Simulation summary

r2SCAN molecular dynamics gives one impact of a neutral 25 eV Cl atom on (100)-oriented Si slab with a 2×1 reconstruction and every dimer atom singly terminated by Br (incident along the normal, aimed at a point 0.1 Å from the highest Si atom, on a line that passes 0.77 Å from Br 2.1 Å above the top and 0.10 Å from Si at the top, slab at 0 K, depths below the host's highest atom, negative above it) (remark: one trajectory, not a mean) a kinetic energy of the impinging particle at a simulation time of 31.7 fs of 10.11 eV, a kinetic energy of the impinging particle at a simulation time of 40.2 fs of 9.87 eV, a kinetic energy of the impinging particle at a simulation time of 66.3 fs of 3.51 eV, a kinetic energy of the impinging particle at a simulation time of 96 fs of 3.53 eV, a kinetic energy of the impinging particle at a simulation time of 110.3 fs of 3.54 eV and a kinetic energy of the impinging particle at a simulation time of 139.1 fs of 3.52 eV.